{"compound": "Zr4InC2Se", "space_group": "P-6m2", "method": "DFT (r2SCAN)", "interband contribution to ε2 at 0.5 eV": 39, "interband contribution to ε2 at 0.75 eV": 34, "interband contribution to ε2 at 1 eV": 36, "interband contribution to ε2 at 1.25 eV": 25, "interband contribution to ε2 at 1.5 eV": 17, "interband contribution to ε2 at 2 eV": 17}
{"compound": "Mg₆Zn₅", "space_group": "C2/m, monoclinic", "method": "DFT (r2SCAN)", "interband contribution to ε2 at 0.5 eV": 136, "interband contribution to ε2 at 0.75 eV": 93, "interband contribution to ε2 at 1 eV": 70, "interband contribution to ε2 at 1.25 eV": 48, "interband contribution to ε2 at 1.5 eV": 32, "interband contribution to ε2 at 2 eV": 18}
{"compound": "Y₄PTe₂Se", "space_group": "P2/m, monoclinic", "method": "r2SCAN+rVV10", "interband contribution to ε2 at 0.5 eV": 49, "interband contribution to ε2 at 0.75 eV": 18, "interband contribution to ε2 at 1 eV": 8.3, "interband contribution to ε2 at 1.25 eV": 6.5, "interband contribution to ε2 at 1.5 eV": 11, "interband contribution to ε2 at 2 eV": 6.1}
{"compound": "ScGeTe3", "space_group": "P21/m", "method": "r2SCAN+rVV10", "interband contribution to ε2 at 3 eV": 16, "interband contribution to ε2 at 5 eV": 8.1}
{"compound": "ScMg4", "space_group": "I4/m", "method": "DFT (r2SCAN)", "interband contribution to ε2 at 0.5 eV": 128, "interband contribution to ε2 at 0.75 eV": 69, "interband contribution to ε2 at 1 eV": 38, "interband contribution to ε2 at 1.25 eV": 21, "interband contribution to ε2 at 1.5 eV": 16, "interband contribution to ε2 at 2 eV": 19}
{"compound": "Mn₂Ga₅", "space_group": "P4/mbm, tetragonal", "method": "DFT (r2SCAN)", "interband contribution to ε2 at 3 eV": 15, "interband contribution to ε2 at 5 eV": 13}
{"compound": "Ti₃Pd₂Si₃", "space_group": "Cmcm, orthorhombic", "method": "DFT (r2SCAN)", "interband contribution to ε2 at 0.5 eV": 46, "interband contribution to ε2 at 0.75 eV": 43, "interband contribution to ε2 at 1 eV": 34, "interband contribution to ε2 at 1.25 eV": 29, "interband contribution to ε2 at 1.5 eV": 27, "interband contribution to ε2 at 2 eV": 19}
{"compound": "ScNb₅C₅", "space_group": "C2/m, monoclinic", "method": "DFT (r2SCAN)", "interband contribution to ε2 at 0.5 eV": 56, "interband contribution to ε2 at 0.75 eV": 37, "interband contribution to ε2 at 1 eV": 29, "interband contribution to ε2 at 1.25 eV": 24, "interband contribution to ε2 at 1.5 eV": 21, "interband contribution to ε2 at 2 eV": 20}